Simulation summary

triclinic ordered TiSi0.5Ge0.5N2O (P1, No. 1), +0.5% equibiaxial strain in (001) by PBEsol => average volume per atom 14.9 A^3/atom
tetragonal magnesium sulfate (I-4, No. 82) by PBE => mass density 1.875 g cm⁻³, mean nearest-neighbour distance 1.559 angstrom, a-axis lattice constant 5.264 angstrom, unit cell dimension c 7.692 angstrom, average distance from the Mg site to its 4 nearest neighbors 1.946 angstrom; vs expt.: MgSO4 (orthorhombic): density 2.908 g/cm³ (calculated crystallographic density)
Pb2STe (P3m1) by SCAN => average volume per atom 31.4 A^3/atom
trigonal AlAuS2 (P-3m1, No. 164) by PBEsol => lowest optical-branch frequency at the BZ center (negative for an imaginary mode) -86.48 1/cm
W2MoReTe8 (Pm) by PBE+D3(BJ) => a-axis lattice constant 6.295 angstrom, unit-cell edge length b 3.447 angstrom, unit cell dimension c 13.61 angstrom, mass density 9.433 g cm⁻³, mean nearest-neighbour distance 2.718 angstrom, angle β between the conventional lattice vectors a and c 94.98 °
hexagonal tungsten mononitride (P6_3/mmc, No. 194), -1.5% equibiaxial strain in (0001) by PBE => calculated band gap E_g 0.00 eV
monoclinic PbCs2Se3 (C2/m, No. 12) by HSE06@PBE => calculated band gap E_g 1.70 eV
monoclinic Mg10GeBi (C2, No. 5), +1.6% equibiaxial strain in (001) by PBE => near-Fermi-level density of states (DOS, window half-width ≈ 0.4 eV) 0.440 states/eV per atom, half-trace of the in-plane stress tensor (compression negative) 0.820 GPa
RuTl3 (P42/mnm) by PET-OMat-S (machine-learned potential) => average volume per atom 25.0 A^3/atom
tetragonal In2Ba (P4/nmm, No. 129), uniaxial [110] strain of -4.5%, laterally clamped by PET-OMAD-S (machine-learned potential) => strain energy E_s 12.38 meV atom⁻¹, uniaxial normal stress (compression negative) -2.872 GPa
rhombohedral ordered Cd0.5Zn0.5S (R3m, No. 160) by MACE-MPA-0 (machine-learned potential) (remark: without LO-TO splitting) => highest Γ-point phonon frequency 305 1/cm
tetragonal ordered Ba0.5Sr0.5ZrO3 (P4/mmm, No. 123), +1.6% axial strain in the [100] direction by PBE (remark: doubtful: the result may have an error that comes from the set-up or the analysis) => average electron effective mass 0.50 m₀
orthorhombic Zn2MgO3 (Cmc2_1, No. 36), ordering with Cmc21 symmetry, 33% of pairs unlike by r2SCAN (remark: doubtful: it includes the strain energy of another functional's geometry) => formation enthalpy -2.08 eV/atom
trigonal SnSi2C3 (P3m1, No. 156) by LDA => hole effective mass m_h* harmonically averaged over directions 0.497 m₀
orthorhombic zirconium monogermanide (Cmcm, No. 63) by PET-MAD-S 1.6 (machine-learned potential) => average volume per atom 18.9 A^3/atom
cubic WCs2I6 (Fm-3m, No. 225) by r2SCAN => Poisson's ratio (Hill) 0.280, polycrystalline longitudinal elastic wave velocity v_l 1.894 km/s, v_t (polycrystal) 1.046 km/s, θ_D^el 99.24 K
rhombohedral Al2Zn2CdO6 (R3m, No. 160) by PBE => formation enthalpy -1.94 eV/atom
tetragonal AlBN2 (P-4m2, No. 115), +1% equibiaxial strain in (100) by r2SCAN => strain energy E_s 3.301 meV atom⁻¹, half-trace of the in-plane stress tensor (compression negative) 6.662 GPa
orthorhombic CoCs2Se2 (Ibam, No. 72) by HSE06 (remark: not the ground state) => net spin moment 0.60 Bohr magnetons per atom
tetragonal Ni3Pt4Mn (P4mm, No. 99) by r2SCAN (remark: doubtful: it includes the strain energy of another functional's geometry) => formation enthalpy -0.21 eV/atom
trigonal Nb2Zr4C3N3 (P-3m1, No. 164), ordering with P-3m1 symmetry, 17% of pairs unlike by revPBE (remark: doubtful: it includes the strain energy of another functional's geometry) => energy measured from that of the P-3m1 ordering with an unlike-pair fraction of 33% 8.074 meV atom⁻¹
trigonal Cu2Pt (P-3m1, No. 164) by LDA => near-Fermi-level density of states (DOS, window half-width ≈ 0.2 eV) 0.356 states/eV per atom, Fermi-surface average of v_F 8.215 10⁵ m/s
rhombohedral iron palladium (R-3m, No. 166), AFM, alternating (10-11) planes by r2SCAN (remark: doubtful: it includes the strain energy of another functional's geometry) => energy difference E − E(FM start) 209.1 meV per Fe atom
tetragonal Co6NbTi (P4/mmm, No. 123) by MACE-MPA-0 (machine-learned potential) => G_Hill 97.73 GPa, Young's modulus E in the Hill approximation 253.2 GPa, elastic constant C11 293.9 GPa, elastic constant C12 163.4 GPa, elastic constant C13 166.9 GPa, elastic constant C33 273.8 GPa